Calculated properties

Within r2SCAN+rVV10, a surface Ru atom (bonded to H and 9 Ru; 1.2 Å below the adsorbate-free surface's top heavy atom; one of 2 alike) beside intact adsorbed ZrCp(NMe2)3 on O(2×2)/Ru(0001) surface with hcp-site O at 1/4 ML coverage (surface concentration Γ = 0.99 nm⁻²) is found to have a ruthenium–hydrogen bond length of 1.94 angstrom, a length of the shortest ruthenium–ruthenium bond of 2.56 angstrom and a maximum bond distance r_max(Ru–Ru) of 2.71 angstrom.

An As_O center in α-quartz SiO2 (net magnetization 1 μB (q = 0), 0 μB (q = -1)) was studied in HSE06 (remark: a lower state was found; such values missed their lab check), where its energy released on relaxing charge state 0 from the equilibrium geometry of charge state -1 to its own equals 0.98 eV, its electron–phonon coupling strength (Huang–Rhys factor) in charge state 0, from the geometry of charge state -1 equals 19, its effective phonon energy ħΩ in charge state 0, along the 0/-1 configuration coordinate equals 39 meV, its energy released on relaxing charge state -1 from the equilibrium geometry of charge state 0 to its own equals 0.97 eV, its electron–phonon coupling strength (Huang–Rhys factor) in charge state -1, from the geometry of charge state 0 equals 19 and its effective phonon energy ħΩ in charge state -1, along the 0/-1 configuration coordinate equals 40 meV.

Within rev-vdW-DF2, Mo(110) with one Mo atom 2.1 Å below the surface replaced by Mn is found to have a vertical position of Mn above the clean surface's outermost atoms of -2.17 angstrom, a displacement Δr of Mn from its nominal lattice site of 0.04 angstrom, a minimum Mn–Mo interatomic distance of 2.66 angstrom, a Bader net atomic charge Q(Mn) of 0.07 e, a change in the slab's magnetic moment of 2.1 μB and a maximum relaxation distance of any host atom of 0.08 angstrom.

The reaction O-H* + Hf(MeCp)2Me(OMe) → O-Hf(MeCp)2(OMe)* + CH4 (Hf(MeCp)2Me(OMe) = methoxo(methyl)bis(methylcyclopentadienyl)hafnium) at a full inhibitor layer of trimethoxy(propyl)silane (bound by Si(nPr)(OMe)3 + H* → SiC5H13O2* + CH4O; 2.5 per nm²), less one molecule per cell, on amorphous HfO2 with 6.7 OH per nm² (1.19 nm² cell, gas at 10 Pa) was studied in transition-state theory on optB88-vdW//r2SCAN+rVV10 (remark: not checked against measurements; a spectator ligand has slipped on or left its metal; one patch of a glass that a learned potential made; with estimated vibrations), where its log10 of the first-order rate constant for reaction of the adsorbed species, in s⁻¹, at 250 °C equals -7.5.

an isolated system of one neutral technetium atom and one neutral rhodium atom (lowest electronic state found, relative to the separated-atom limit) was studied in scalar-relativistic LDA (remark: not checked against measurements), where its interatomic potential energy U(r) at r = 0.7 Å equals 923.2 eV, its interatomic potential energy U(r) at r = 0.8 Å equals 532.8 eV, its interatomic potential energy U(r) at r = 0.9 Å equals 309.0 eV, its interatomic potential energy U(r) at r = 1 Å equals 182.1 eV, its interatomic potential energy U(r) at r = 1.1 Å equals 107.8 eV and its interatomic potential energy U(r) at r = 1.2 Å equals 62.64 eV.

The reaction N-H* + MoOF4 → N-MoF4(OH)* on AlN(0001) with every outermost Al atom capped, 75% by NH2 and 25% by NH3 (lateral cell area: 1.00 nm²) was studied in r2SCAN+rVV10 (remark: other bonds change too; the polar slab has an unscreened field), where its Bader atomic charge of the H atom taking part in the reaction, at the transition state equals 0.56 e, its Bader atomic charge of the Mo atom taking part in the reaction, at the transition state equals 2.89 e and its Bader atomic charge of the O atom taking part in the reaction, at the transition state equals -1.00 e.

Within r2SCAN+rVV10, a C atom (in C2H5; bonded to 3 H and C) of reacted C2H4 (turned into C2H5 (with H from the slab, on Si)) on H–Si(110) (one Si–H bond per top-layer atom) (surface concentration Γ = 0.80 nm⁻²) (remark: other products may be lower) is found to have a carbon–hydrogen bond length of 1.09 angstrom, a C–C bond length of 1.53 angstrom and a z coordinate relative to the highest non-hydrogen atom of the slab without adsorbate of 2.9 angstrom.

aqueous-phase scission of the tin–oxygen bond in Sn(OH)3-OSn(OH)3 (a molecular model for SnO2) by the OH⁻ ion (1 further explicit water, etchant at 1 mol/L, hydrolysis) was studied in B3LYP-D4/C-PCM (remark: this method missed its lab check; the metal has fewer neighbors than in many solids, so may react far more easily than its film; the metal may hold too few waters; with so few waters the separated reactants lie too high, so the etchant seems too reactive; ωB97M-V's barriers on metals are below measured ones; forms with a further bridge, which can be much lower, were left out), where its Gibbs energy change at 25 °C on going from the structure at the foot of the ωB97M-V barrier to the one at its top equals 39.0 kJ/mol.